Computed values

[RPBE on rescaled r²SCAN geometries] AlCu3 [Pmmn]: bulk density of states at the Fermi energy = 0.336 states/(eV atom)
[r²SCAN+rVV10//rev-vdW-DF2] reaction TaH(Cp)* → Ta(Cp)* + H* on Si-terminated TaSi2(10-12) (remark: the same calculation in rev-vdW-DF2 missed its lab check): activation energy from the adsorbed reactant = 0.64 eV
[HSE06 on r²SCAN geometries] amorphous indium-gallium oxide (2:1 In:Ga), O atom (neighbours In at 2.06 Å (which has 5 O), In at 2.20 Å (6 O), In at 2.27 Å (6 O); 3.36 Å from the defect) at an O vacancy (charge +1; the missing O was bonded to 4 In; nearest metals In at 2.1 Å, In at 2.1 Å, In at 2.4 Å, In at 2.4 Å and Ga at 3.8 Å) (remark: a learned potential made the glass; it may ionize in a larger cell): site-projected s spin magnetisation (PAW sphere) = 0.004 electrons, on-site p spin magnetisation within the PAW radius = 0.052 electrons
[PBEsol ΔSCF on r²SCAN+rVV10 geometries] low-cristobalite SiO2 (101) facet terminated by single silanols at 4.9/nm², C atom (in a molecule with no bond to the surface; bonded to 3 H and C; C-C 1.52 Å) of intact adsorbed Hf(NEtMe)4, surface coverage 0.61 nm⁻² (remark: not checked against measurements; at best metastable, as a reacted form is lower): C 1s core-level shift vs. C bound to 3 H and another C in gas-phase TEMAH = 0.26 eV
[r²SCAN-D4//ωB97X-D3(BJ)] process SiH3SiH(g) + e⁻ → Si(SiH3)(g) + H⁺(g) + 2e⁻ (remark: not checked against measurements): thermodynamic threshold energy at 0 K = 16.68 eV
[HSE06 on r²SCAN geometries] AlN [P63mc], hexagonal wurtzite, stretched by the same strain along both axes in (11-20), thickness unconstrained (remark: on a coarse k-mesh that may miss the band edges): bandgap at the r2SCAN peak stress = 2.34 eV
[harmonic free energies on RPBE//rev-vdW-DF2] NH3 adlayer on the Al-terminated Al3Ti(110) surface, lateral cell area: 1.4 nm² (remark: not checked against measurements; rough, and ignores reactions): equilibrium adlayer density at 200 °C in 10 Pa NH3 = 0.0 per nm², equilibrium adlayer density at 300 °C in 10 Pa NH3 = 0.0 per nm², equilibrium adlayer density at 400 °C in 10 Pa NH3 = 0.0 per nm²
[DFT-HSE06] a Si dangling bond (backed by three N) with added Cl near the interface of SiO2 on Si3N4, 6.8 Å into the amorphous Si3N4 from interface 1 (remark: one site in one model; the passivant doesn't stay bonded at the defect; the defect moves or rebonds away from this site): total spin magnetization in charge state +2 = 0.00 μ_B, length of the shortest bond formed by the Cl atom, with N, charge state +2 = 1.721 Å, IAO atomic charge of Cl for the defect in charge state +2 = 0.14 e
[B2GP-PLYP-D3(BJ)//ωB97X-D3(BJ)] the gas-phase dissociation AgCl(NH3) → Ag(NH3) + Cl (remark: not checked against measurements): dissociation energy at 0 K = 4.15 eV
[r²SCAN+rVV10] TiO2:Be,W (rutile, 1 Be_Ti + 1 W_Ti in 8 f.u.), minimum-energy configuration among those examined, symmetry P1, at zero applied stress (remark: not checked against measurements; the rutile cell is partly reconstructed): maximum O displacement from the ideal position = 0.29 Å
[r²SCAN+rVV10] single Pt atom on freestanding pristine monolayer 1T-PtS2, transition-state structure for through-plane migration across the sheet: atom-to-midplane distance of the sheet = 0.24 Å, Q_B(Pt) = 0.19 e, Hirshfeld magnetic moment of Pt = 0.00 μ_B, total magnetic moment = 0 μ_B, shortest platinum–sulfur distance = 2.27 Å, minimum Pt-Pt distance = 2.42 Å
[r²SCAN ΔSCF on r²SCAN+rVV10 geometries] clean CoSi2(111) with the surface stacking sequence Si/Co/Si, C atom (bonded to 3 H and Pt; 5.5 Å above the adsorbate-free surface's top heavy atom; one of 2 alike) of intact adsorbed Pt(MeCp)Me3, surface coverage 0.91 nm⁻² (remark: not checked against measurements; a charge-transfer final state, so the main line may lie higher): C 1s CLS vs. C bonded to 3 H and Pt in gaseous (CH3C5H4)Pt(CH3)3, aligned to the vacuum level by adding the adsorbate-free slab's work function = 0.32 eV, final-state (screening) part of the C 1s shift (relative to C bonded to 3 H and Pt in gaseous Pt(MeCp)Me3, after adding the adsorbate-free surface's work function) = -1.49 eV
[LC-ωPBE-D3(BJ)/SMD//B3LYP-D4 with no outer waters] the aqueous equilibrium [Co(H2O)6]³⁺ + C6H5N3 ⇌ [Co(C6H5N3)(H2O)5]³⁺ + H2O, ligand, in any protonation state: benzotriazole (remark: the same calculation in ωB97M-V/SMD missed its lab check; the method's mean absolute error on like measurements is 8.8 log units): log10 K_assoc at T = 25 °C = 7.5
[LAK on r²SCAN geometries] amorphous 4:2:3 indium-gallium-zinc oxide, In atom (bonded to 6 O at 2.15 to 2.27 Å), quenched structure 1, no defects (remark: such values missed their lab check, which had only other elements; a learned potential made the glass): ¹¹⁵In nuclear quadrupole coupling constant (C_Q) = -132 MHz
[ωB97M-V/SMD//B3LYP-D4] aqueous cleavage of the Ge-H bond of GeH(GeH3)2-H (a cluster model of germanium) by water (helped by NH3), 3 more waters included explicitly, 1 mol dm⁻³ etchant, proceeds directly with no adduct (remark: this method missed its lab check): relative Gibbs energy of the pre-reactive complex (25 °C, separated reactants as zero) = 25.9 kJ mol⁻¹, Gibbs energy of activation Δ‡G from separated reactants (germanium–oxygen bond formation, germanium–hydrogen bond cleavage and hydrogen transfer, T = 25 °C) = 149.1 kJ mol⁻¹, ΔG(separated reactants → product complex) at 25 °C = 25.5 kJ mol⁻¹
[LDA + Landauer transport] the fcc Ir(111) / L10 TiAl(101) junction, listed from the bottom up, matched at 4:2 surface cells, strained by up to 2.5%, close-packed rows parallel (remark: the same calculation in r2SCAN missed its lab check on sharp joins of pure metals; an idealized interface; its magnetic state is unsure): specific resistance (resistance × area) = 1.11 fΩ m², mean electron reflectivity seen from the lower Ir = 72.4 %, mean interface reflection probability for electrons from the upper TiAl = 41.7 %, Landauer G/A = 0.5123 ×10¹⁵ S/m²